formula, space group, system, functional, remark, calculated VBM–CBM gap [eV]
AlBN2, "Cm, monoclinic", "(001) biaxial strain, ε = -1.5%", LDA, -, 2.73
Ag2Bi2O2SSe, "P4mm, tetragonal", -, BEEF-vdW, -, 0.58
SrMg2P2O8, "R-3, rhombohedral", -, HSE06, -, 7.43
MgPb3Se3Te, "R3m, rhombohedral", -, PBEsol, -, 1.01
BaTiP2S8, "P-3, trigonal", -, DD-RSH-CAM, -, 1.80
SrPb5S6 (strontium lead sulfide), "C2/m, monoclinic", -, optPBE-vdW, -, 1.20
SrMgO2 (strontium magnesium oxide), "P4/nmm, tetragonal", keeping the BaMgO2 lattice, DD-RSH-CAM, -, 5.59
NbAgCo4, F-43m, -, optPBE-vdW, -, 0.00
InAl4P3Bi2, "R3m, rhombohedral", -, SCAN0, -, 1.15
LaPtCu2, R3m, on the lattice of LaNiCu2, HSE06, -, 0.00
RuCu2Al2 intermetallic, "P3m1, trigonal", -, AM05, -, 0.00
CaMgPd2Al2 intermetallic, "P-3m1, trigonal", -, GAM, doubtful: it relaxed to a cell whose proportions differ from the given one's by over 8%, 0.00
NaY2AgSe4 (sodium yttrium silver selenide), "P2/m, monoclinic", -3% [010] uniaxial strain, r2SCAN0, -, 3.25
Co3N (cobalt nitride), "P6322, hexagonal", +0.75% [0001] uniaxial strain, HSE06, -, 0.00
Ta3C2S, P63/mmc, on the lattice of Ta3B2S, WC, -, 0.00
CoPd3 intermetallic, "P4/mmm, tetragonal", "(001) biaxial strain, ε = +2%", HSE06, -, 0.00